Calculated properties

amorphous In-Zn oxide (In:Zn = 1:3), Zn atom (bonded to 4 O; 2.38 Å from the defect) at an O vacancy (charge +2; the missing O was bonded to 4 Zn; nearest metals Zn at 2.2 Å, Zn at 2.4 Å, Zn at 2.5 Å, Zn at 2.8 Å and Zn at 3.5 Å) | LAK on r2SCAN geometries (remark: such values missed their lab check; a learned potential made the glass) | C_Q(⁶⁷Zn) 47.4 MHz
a-Ga-Zn-O (cation ratio Ga:Zn = 1:5), Zn atom (with a share of the trapped electrons; neighbours O at 1.99, 2.15 and 2.16 Å; nearest metal Zn at 2.76 Å; 1.79 Å from the defect) at an O vacancy (charge 0; the missing O was bonded to 4 Zn; nearest metals Zn at 1.5 Å, Zn at 1.8 Å, Zn at 1.9 Å, Zn at 2.5 Å and Zn at 3.3 Å) | LAK on r2SCAN geometries (remark: such values missed their lab check; a learned potential made the glass) | C_Q(⁶⁷Zn) 19.5 MHz | quadrupolar asymmetry parameter ηQ 0.76
a-Ga-Zn-O (cation ratio Ga:Zn = 2:1), Zn atom (bonded to 3 O and 1 H; to 4 O without the defect; 1.65 Å from the defect) at an O vacancy holding two H (charge +2; as one H on metal and a hydroxyl; the missing O was bonded to 2 Ga and 1 Zn; nearest metals Zn at 1.7 Å, Ga at 1.8 Å, Ga at 3.1 Å, Ga at 3.3 Å and Ga at 3.3 Å) | HSE06 on r2SCAN geometries (remark: such values missed their lab check; a learned potential made the glass; includes a lasting rearrangement of the glass; the sign means little, as η is near 1) | C_Q(⁶⁷Zn) 12.1 MHz
a-In-Zn-O (cation ratio In:Zn = 1:2), Zn atom (bonded to 4 O; to 5 O without the defect; 2.59 Å from the defect) at interstitial H (charge -1; as a hydroxyl; nearest metals Zn at 2.5 Å, Zn at 2.6 Å, Zn at 2.7 Å, Zn at 2.8 Å and Zn at 2.9 Å) | r²SCAN (remark: such values missed their lab check; a learned potential made the glass; it may ionize in a larger cell; metals trap two of the electrons, and in HSE06 such forms are almost never as stable as charge +1; includes a lasting rearrangement of the glass) | C_Q(⁶⁷Zn) 22.1 MHz | quadrupolar asymmetry parameter ηQ 0.28
amorphous InGaZnO4 (cooled at 3 K/ps), Zn atom (bonded to 4 O at 1.93 to 2.01 Å), defect-free, quenched sample 6 | r²SCAN (remark: such values missed their lab check; a learned potential made the glass) | C_Q(⁶⁷Zn) 12.7 MHz | quadrupolar asymmetry parameter ηQ 0.57
a-In-Zn-O (cation ratio In:Zn = 2:1), Zn atom (bonded to 4 O at 1.92 to 2.16 Å), defect-free quenched configuration #3 | HSE06 on r2SCAN geometries (remark: such values missed their lab check; a learned potential made the glass) | C_Q(⁶⁷Zn) 30.7 MHz
amorphous In-Ga-Zn oxide (In:Ga:Zn = 2:1:3), Zn atom (bonded to 4 O; 3.93 Å from the defect) at an O vacancy holding two H (charge 0; as two H on metals; the missing O was bonded to 1 Ga and 3 Zn; nearest metals Zn at 1.9 Å, Zn at 2.0 Å, Zn at 2.5 Å, Ga at 3.2 Å and Zn at 3.3 Å) | r²SCAN (remark: such values missed their lab check; a learned potential made the glass) | C_Q(⁶⁷Zn) 30.7 MHz | quadrupolar asymmetry parameter ηQ 0.31
a-Ga-Zn-O (cation ratio Ga:Zn = 1:2), Zn atom (bonded to 4 O at 1.92 to 2.03 Å), defect-free quenched configuration #6 | r²SCAN (remark: such values missed their lab check; a learned potential made the glass) | C_Q(⁶⁷Zn) 17.2 MHz | quadrupolar asymmetry parameter ηQ 0.64
amorphous In-Zn oxide (In:Zn = 1:5), Zn atom (bonded to 4 O; 3.77 Å from the defect) at interstitial H (charge -1; as H on metal; nearest metals Zn at 1.6 Å, Zn at 1.9 Å, Zn at 2.1 Å, Zn at 3.0 Å and Zn at 3.1 Å) | HSE06 on r2SCAN geometries (remark: such values missed their lab check; a learned potential made the glass; usually not the lowest form at this charge) | C_Q(⁶⁷Zn) 24.2 MHz
non-crystalline In–Ga–Zn oxide with [In]:[Ga]:[Zn] = 1:2:1, Zn atom (with a share of the trapped electrons; neighbours O at 1.97, 2.11 and 2.15 Å; nearest metal Ga at 2.58 Å; 1.71 Å from the defect) at an O vacancy holding one H (charge -1; as H on metal; the missing O was bonded to 1 In, 1 Ga and 1 Zn; nearest metals Ga at 1.6 Å, Zn at 1.7 Å, In at 2.5 Å, Zn at 3.2 Å and Ga at 3.2 Å) | r²SCAN (remark: such values missed their lab check; a learned potential made the glass; metals trap two of the electrons, and in HSE06 such forms are almost never as stable as charge +1) | C_Q(⁶⁷Zn) 17.4 MHz | quadrupolar asymmetry parameter ηQ 0.47
a-Ga-Zn-O (cation ratio Ga:Zn = 1:1), Zn atom (bonded to 4 O; 3.85 Å from the defect) at interstitial H (charge -1; as a hydroxyl; nearest metals Zn at 2.4 Å, Ga at 2.4 Å, Zn at 2.4 Å, Zn at 2.6 Å and Ga at 3.2 Å) | LAK on r2SCAN geometries (remark: such values missed their lab check; a learned potential made the glass; metals trap two of the electrons; includes a lasting rearrangement of the glass; the sign means little, as η is near 1) | C_Q(⁶⁷Zn) -20.9 MHz
non-crystalline In–Ga–Zn oxide with [In]:[Ga]:[Zn] = 3:2:1, Zn atom (bonded to 6 O; 3.59 Å from the defect) at interstitial H (charge -1; as H on metal; nearest metals In at 1.8 Å, In at 2.2 Å, Zn at 2.8 Å, In at 3.2 Å and Ga at 3.4 Å) | HSE06 on r2SCAN geometries (remark: such values missed their lab check; a learned potential made the glass; usually not the lowest form at this charge) | C_Q(⁶⁷Zn) 20.5 MHz
amorphous In-Ga-Zn oxide (In:Ga:Zn = 1:1:4), Zn atom (bonded to 4 O; 3.72 Å from the defect) at an O vacancy (charge 0; the missing O was bonded to 2 In and 2 Zn; nearest metals In at 1.5 Å, Zn at 1.8 Å, Zn at 2.2 Å, Ga at 3.0 Å and In at 3.1 Å) | r²SCAN (remark: such values missed their lab check; a learned potential made the glass; the sign means little, as η is near 1) | C_Q(⁶⁷Zn) 17.6 MHz | quadrupolar asymmetry parameter ηQ 0.91
non-crystalline In–Ga–Zn oxide with [In]:[Ga]:[Zn] = 1:3:6, Zn atom (bonded to 4 O; to 5 O without the defect; 3.57 Å from the defect) at interstitial H (charge -1; as a hydroxyl; nearest metals Zn at 2.2 Å, Zn at 2.4 Å, Ga at 2.4 Å, Zn at 2.7 Å and Zn at 2.8 Å) | HSE06 on r2SCAN geometries (remark: such values missed their lab check; a learned potential made the glass; metals trap two of the electrons, and in HSE06 such forms are almost never as stable as charge +1; includes a lasting rearrangement of the glass) | C_Q(⁶⁷Zn) 38.7 MHz
non-crystalline In–Ga–Zn oxide with [In]:[Ga]:[Zn] = 5:1:6, Zn atom (bonded to 5 O; 2.65 Å from the defect) at an O vacancy holding two H (charge +2; as one H on metal and a hydroxyl; the missing O was bonded to 4 Zn; nearest metals Zn at 1.9 Å, Zn at 1.9 Å, Zn at 2.0 Å, Zn at 2.0 Å and Ga at 3.6 Å) | HSE06 on r2SCAN geometries (remark: such values missed their lab check; a learned potential made the glass) | C_Q(⁶⁷Zn) 15.1 MHz